Crystal & Symmetry & System & Theory & Remark & Result \\
\hline
Mo5Co & C2/m & - & r2SCAN & - & density of states within about 0.2 eV of the Fermi level 0.836 states/eV per atom \\
C8H32B6CrO2 & P21/c & - & optB88-vdW & not the ground state; doubtful: the run may have ended in a false, metastable or unconverged electronic or spin state & largest spin moment on one atom 1.823 μB \\
strontium bismuth sulfide (Sr4Bi2S) & I4/mmm & - & r2SCAN & - & mean electron effective mass 0.10 electron masses \\
tin tantalum oxide (Sn2Ta2O7) & C2/m & +2% biaxial strain in the (001) plane & revTPSS & - & theoretical smallest direct gap 2.007 eV \\
SnPt2S3Se3 & P3m1 & -0.8% biaxial strain in the (0001) plane & r2SCAN+D3(BJ) & - & mean electron effective mass 0.50 electron masses \\
Ti2Nb2Cu3 & P3m1 & - & HSE06 & - & volume 15 Å³ per atom \\
Sn3SeTe2 & P-3m1 & +0.5% uniaxial strain along [0001] & PBEsol & without LO-TO splitting & highest zone-center phonon frequency 142 cm⁻¹ \\
Al2AsGaN2 & P3m1 & - & vdW-DF2 & - & reflectance at 589 nm 16.65 %; refractive index at 589 nm 2.318; extinction coefficient at 589 nm 0.340; refractive index at 193 nm 2.052; extinction coefficient at 193 nm 2.052 \\
In2Mg3N8P2Zn & P1 & on the lattice of Mg3ZnGa2P2N8 & PBEsol & - & hole mass (harmonic mean over directions) 1.222 m_e \\
Co3PtAl4 & Pmmm & on the lattice of Ru3PtAl4 & LDA & - & density of states within about 0.2 eV of the Fermi level 0.560 states/eV per atom; spin polarisation near the Fermi level 37.26 %; largest spin moment on one atom 0.474 μB \\
tungsten molybdenum nitride (W3MoN4) & Fdd2 & - & PET-OMAD-S (machine-learned potential) & - & volume 10 Å³ per atom \\
Ni3ZnO7 & R-3 & - & PBEsol & - & volume 10 Å³ per atom \\
C4H8I4Sn & P-421c & at 1.5 GPa & HSE06+D3(BJ) & - & theoretical band gap 4.1 eV \\
Hf2Zr2Se7Te & Cm & at 3 GPa & HSE06+D3(BJ) & - & density of states within about 0.4 eV of the Fermi level 0.100 states/eV per atom \\
AlB2 & P6/mmm & +1% uniaxial strain along [11-20] & SevenNet-0 (machine-learned potential) & - & volume 9 Å³ per atom \\
KAgCl3 & C2/c & - & LDA & doubtful: it includes the strain energy of another functional's geometry & energy relative to the R-3c structure 53.12 meV/atom \\
C4H5N3O2 & P1 & -1% uniaxial strain along [010] & rVV10 & - & hole mass (harmonic mean over directions) 1.555 m_e; energy relative to the unstrained cell 0.132 meV/atom; uniaxial stress, positive in tension -0.436 GPa \\
magnesium lead zinc sulfide (Mg2Pb2Zn3S7) & Cm & - & MACE-MPA-0 (machine-learned potential) & without LO-TO splitting & highest zone-center phonon frequency 325 cm⁻¹ \\
nickel germanide (Ni2Ge) & P-62m & - & MACE-MPA-0 (machine-learned potential) & doubtful: it relaxed to a cell whose proportions differ from the given one's by over 8% & volume 12 Å³ per atom \\
hafnium tantalum aluminum carbide (Hf3Ta2AlC2) & P3m1 & - & r2SCAN & - & formation energy -0.6 eV per atom \\
WMo3S6Se2 & Imm2 & at 0.5 GPa & PET-MAD-S 1.6+D3(BJ) (machine-learned potential) & - & volume 18 Å³ per atom \\
Au-Cu-Sn compound Au2CuSn4 & R-3m & - & r2SCAN+SOC & - & formation energy -0.1 eV per atom \\
indium aluminum phosphide (InAl2P3) & C2/m & at 0.5 GPa & LDA & - & theoretical smallest direct gap 0.606 eV \\
potassium calcium bismuth oxide (KCa2BiO5) & Immm & - & LDA & - & theoretical smallest direct gap 1.520 eV \\